Calculated properties

According to DFT (r2SCAN), Rb2TlPb3F9 in P3c1, #158 has a density of 6.41 g/cm³, an energy above competing phases of 17 meV/atom and a cohesive energy of 3.88 eV/atom.
According to r2SCAN+rVV10, Pb2P2S6 in P21/c has a formation energy of -0.6 eV per atom.
According to r2SCAN+rVV10, RbPb2Cl5 in I4/mcm, #140 has a volume of 28 Å³ per atom.
According to r2SCAN+rVV10, MnCl3 in P31, #144 has a density-of-states mass of the electrons of 7.38 mₑ, an electron mass in the lightest direction of 3.18 mₑ, an electron mass in the heaviest direction of 11.13 mₑ, an electrons' distance to the next band at their edge of 0.47 eV, a density-of-states mass of the holes of 1.03 mₑ and a hole mass in the lightest direction of 1.60 mₑ.
At the r2SCAN with independent particles and HSE06's gap, where absorption reaches 1 per μm level, KCuO2 in Cmcm, #63 (remark: by direct transitions alone, 0.56 eV above the indirect gap) shows a photon energy at which absorption reaches 1 per μm of 3.54 eV.
According to r2SCAN+rVV10, Ga3AsTe2Br2 in P3m1 has a magnetic moment of 0.0 μB per atom.
According to DFT (r2SCAN), SrAlGeH in P3m1, #156 (temperature: 300, doping: 19) has a complexity factor with 10¹⁹ holes per cm³ at 300 K of 1.6, a peak power factor with holes at 300 K for 10 fs of 7.9 μW/(cm K²), a peak power factor with holes at 300 K for 10 fs along the best axis of 10.6 μW/(cm K²) and a ratio of the best axis's peak power factor with holes at 300 K to the worst axis's at that doping of 3.9.
According to DFT (r2SCAN), AlSnO(BO3) in Pnma, #62 has a magnetic moment of 0.0 μB per atom.